DFT results

Crystal & Symmetry & Functional & Result \\
\hline
Ag$_3$Sn$_4$Se$_8$ & C2/m & r2SCAN+rVV10 & d$_{NN}$(Sn–Se) 2.69 Å; d$_{NN}$(Ag–Se) 2.78 Å \\
RbKMgCl4 & I4mm & r2SCAN+rVV10 & d$_{NN}$(Mg–Cl) 2.46 Å; d$_{NN}$(K–Cl) 3.15 Å; d$_{NN}$(Rb–Cl) 3.16 Å \\
CaY$_3$Se$_4$ & I4/mmm & r2SCAN & d$_{NN}$(Ca–Se) 2.88 Å; d$_{NN}$(Y–Se) 2.89 Å \\
chromium sulfide chloride & Pmmn & r2SCAN+rVV10 & d$_{NN}$(Cr–Cl) 2.36 Å; d$_{NN}$(Cr–S) 2.38 Å \\
Ni$_{20}$Sn$_3$B$_6$ & Fm-3m & r2SCAN & d$_{NN}$(Ni–B) 2.07 Å; d$_{NN}$(Ni–Sn) 2.48 Å \\
RbAgThCl$_6$ & P-31c & r2SCAN+rVV10 & d$_{NN}$(Th–Cl) 2.70 Å; d$_{NN}$(Ag–Cl) 2.75 Å; d$_{NN}$(Rb–Cl) 3.23 Å \\
LiAgO & I4/mmm & r2SCAN & d$_{NN}$(Li–O) 1.92 Å; d$_{NN}$(Ag–O) 2.09 Å \\
Ta$_2$V$_3$Pt & P6$_3$/mmc & r2SCAN & minimum V–V interatomic distance 2.38 Å; d$_{NN}$(V–Pt) 2.59 Å; d$_{NN}$(Ta–Pt) 2.93 Å \\
Sr$_4$Nb$_2$O$_9$ & Immm & r2SCAN & d$_{NN}$(Nb–O) 1.88 Å; d$_{NN}$(Sr–O) 2.37 Å \\
La(HCO2)3 & R3m & r2SCAN & d$_{NN}$(H–C) 1.10 Å; d$_{NN}$(C–O) 1.25 Å; d$_{NN}$(La–O) 2.51 Å \\
Y$_4$N$_2$Se$_2$S & C2/m & r2SCAN & d$_{NN}$(Y–N) 2.14 Å; d$_{NN}$(Y–S) 2.82 Å; d$_{NN}$(Y–Se) 2.84 Å \\
RhGa$_{12}$Al$_6$ & P-1 & r2SCAN & d$_{NN}$(Rh–Al) 2.50 Å; d$_{NN}$(Rh–Ga) 2.54 Å; minimum Ga–Ga interatomic distance 2.59 Å; d$_{NN}$(Ga–Al) 2.67 Å \\